DFT (r2SCAN) gives SbSnPS6 (R3) a unit-cell edge length a of 6.286 Å and a c-axis length of 17.21 Å. PET-MAD-S 1.6 (machine-learned potential) predicts that AgPSe (Pnma) has a V/N of 22.9 A^3/atom. hybrid DFT (HSE06) gives a (0001) film of Pt2Cu (~13 Å thick, outermost Pt replaced by Au) a density of states N(E) averaged over approximately E_F ± 0.2 eV of 0.312 states/eV per atom. DD-r2SCANH predicts that Rb2NaP (P63/mmc) has a theoretical largest energy gap near the Fermi level of 1.272 eV and a theoretical E_gap (HOMO-LUMO) of 1.272 eV. vdW-DF3-opt2 predicts that YRu4P12 (Im-3) (remark: doubtful: it includes the strain energy of another functional's geometry) has a ΔE_f of -0.67 eV/atom. DFT (PBEsol) predicts that the neutral indium vacancy (V_In) (site 2 of 4) in In2PSb (P1) (32-atom supercell, referenced to the pure elements) has an energy of formation of 2.30 eV. DFT (r2SCAN) predicts that substitutional strontium on the potassium site (Sr_K) in Rb3KAg2Sb2 (Pm) (1-in-4 replacement) has a unit-cell edge length a of 6.605 Å, a unit cell dimension b of 6.443 Å, a c-axis length of 7.169 Å, an average nearest-neighbor distance at the 15-coordinate dopant site of 4.028 Å and a relative change in volume per atom of -0.633 %. rMS-RPBEl gives the (101) face of Y3ScAg2 (P4/mmm) (13.6 Å slab) a density of states N(E) averaged over approximately E_F ± 0.2 eV of 1.127 states/eV per atom. rMS-RPBEl predicts that the (110) face of Hf2TaMoSi2 (Pmc21) (9.7 Å slab) has a vacuum work function of 2.97 eV. DFT (PBEsol) predicts that the (101) face of Y3Rh2Sn (P4/mmm) (9.7 Å slab) has a surface energy of 1.48 J/m^2. r2SCAN+SOC predicts that substitutional lutetium on the scandium site (Lu_Sc) (10-fold site) in Sc3Pd2 (R-3) (1-in-18 replacement) has a density of states N(E) averaged over approximately E_F ± 0.4 eV of 1.000 states/eV per atom. DFT (r2SCAN) gives the (10-11) face of Fe3SnGe (R-3m) (4.2 Å slab) (remark: doubtful) a vacuum work function of 4.48 eV. hybrid DFT (HSE06) predicts that the neutral phosphorus vacancy (V_P) (site 3 of 3) in Al2B2P3Sb (R3m) (32-atom supercell, referenced to the pure elements) (remark: doubtful: it includes the strain energy of another functional's geometry) has an energy of formation of 2.70 eV. DFT (r2SCAN) gives the neutral potassium vacancy (V_K) (site 1 of 2) in K3Ta2FeO9 (P-3m1) (cell size N_atoms = 30) a total spin magnetic moment of the cell of 7 Bohr magnetons and a highest spin magnetic moment among all atomic sites of 2.299 Bohr magnetons. hybrid DFT (HSE06) gives the neutral hydrogen vacancy (V_H) (12-fold site) in γ-GdH3 (cell size N_atoms = 24) a density of states N(E) averaged over approximately E_F ± 0.4 eV of 0.028 states/eV per atom, a total spin magnetic moment of the cell of 43 Bohr magnetons and a highest spin magnetic moment among all atomic sites of 6.957 Bohr magnetons. DFT (PBEsol) gives Ca3Au9Sn2 (C2/m) (remark: doubtful: it relaxed to a cell whose proportions differ from the given one's by over 8%) a V/N of 21.2 A^3/atom. hybrid DFT (HSE06) predicts that Hf3N (P6322) has a density of states N(E) averaged over approximately E_F ± 0.4 eV of 0.272 states/eV per atom. vdW-DF-cx gives Zr substituting for Ti in SrTiF5 (C2/c) (1 in 4) (remark: doubtful: it includes the strain energy of another functional's geometry) a substitutional energy of -0.16 eV. DFT (r2SCAN) gives the (010) face of MgNiIn (Pnma) (6.4 Å slab) an average nearest-neighbor distance of 2.567 Å, a film thickness t from the outermost nuclear positions of 4.388 Å and a shortest interatomic distance d_min of 2.527 Å. PET-OMat-S (machine-learned potential) predicts that Sr2Ni3 (P-3m1) has a V/N of 24.6 A^3/atom. HSE12s gives the (100) face of Li3ClI2 (Imm2) (4.3 Å slab) an EA of 1.80 eV. TM predicts that a (110) film of AgBSe2 (with a thickness of about 8 Å, orientation given in the ordered crystal's own axes) has a theoretical minimum vertical band gap of 1.696 eV. DFT (r2SCAN) predicts that substitutional nickel on the platinum site (Ni_Pt) (site 1 of 4) in Pt9Zn2Sn (P4/mmm) (1-in-18 replacement) has a unit-cell edge length a of 3.936 Å, a c-axis length of 11.70 Å, an average nearest-neighbor distance at the 12-coordinate dopant site of 2.788 Å and a relative change in volume per atom of -1.208 %. HISS predicts that the neutral carbon vacancy (V_C) (next to 3 Si and 1 Sn) in SnSi6C2Ge5 (P1) (cell size N_atoms = 28) has a density of states N(E) averaged over approximately E_F ± 0.4 eV of 0.137 states/eV per atom. hybrid DFT (HSE06) gives substitutional lead on the tin site (Pb_Sn) in Pd9NiSn2 (P4/mmm) (1-in-4 replacement) (remark: doubtful: it includes the strain energy of another functional's geometry) a substitutional energy of -1.23 eV. hybrid DFT (HSE06) gives BaSrTiMnSe6 (P3m1) a magnetic moment per atom of 0.30 μB/atom. mTASK predicts that PdSiSe3 (C2/m) has a directionally averaged hole effective mass (harmonic mean) of 1.093 mₑ and a median ħω of optical transitions of 5.281 eV. DD-r2SCANH gives Ga3N2P (R3) a theoretical largest energy gap near the Fermi level of 1.234 eV and a theoretical E_gap (HOMO-LUMO) of 1.234 eV. r2SCAN+D3(BJ) predicts that AgGaP2Se4S2 (C2) has a CBM effective mass of 0.26 mₑ. r2SCAN+rVV10 gives P substituting for Se in SrFe2OSe2 (Pmmn) (1 in 8) (remark: not the ground state) a substitutional energy of 1.38 eV. r2SCAN+rVV10 predicts that the neutral zinc vacancy (V_Zn) in Sn2ZnO3 (Pmn21) (cell size N_atoms = 24) has an average nearest-neighbor outward relaxation at the defect site of 0.059 Å and a largest displacement of a host atom of 1.311 Å. hybrid DFT (HSE06) gives the (001) face of NiV2O6 (C2/c) (5.3 Å slab) an ionization potential of 9.35 eV.